First-principles data

Within DFT-r2SCAN, silver chromate [No. 70] is found to have a density of 5.71 g/cm³, an energy above competing phases of 8 meV/atom and a cohesive energy of 4.11 eV/atom. Experimentally, Ag2CrO4 (Pnma) has a density of 5.6 g/cm³.

Within DFT-r2SCAN, La8Sc8SbAsSe12S8Br2 [No. 1] is found to have a density of 4.97 g/cm³, an energy above competing phases of 47 meV/atom and a cohesive energy of 5.30 eV/atom.

Within DFT-r2SCAN, Ge7Nb3N12 [No. 193] is found to have a density of 5.78 g/cm³, an energy above competing phases of 176 meV/atom, a cohesive energy of 5.04 eV/atom and a states at Fermi level of 0.15 per eV per atom.

Within DFT-r2SCAN, K2ThOs4Si2P2 [No. 139] is found to have a density of 9.14 g/cm³, a cohesive energy of 5.68 eV/atom and a states at Fermi level of 0.401 per eV per atom.

Within DFT-r2SCAN, SrAlSi5O2N7 [No. 1] is found to have a density of 3.27 g/cm³, an energy above competing phases of 21 meV/atom and a cohesive energy of 5.99 eV/atom.

AcSCl [No. 216] was studied in r2SCAN+rVV10, where its density equals 5.64 g/cm³, its energy above competing phases equals 23 meV/atom and its cohesive energy equals 5.46 eV/atom.

Within r2SCAN+rVV10, Cu3TaTe2Se2 [No. 216] is found to have a density of 6.76 g/cm³, an energy above competing phases of 6 meV/atom and a cohesive energy of 4.32 eV/atom.

TlOCN [No. 46] was studied in DFT-r2SCAN, where its density equals 5.77 g/cm³, its energy above competing phases equals 90 meV/atom and its cohesive energy equals 4.86 eV/atom.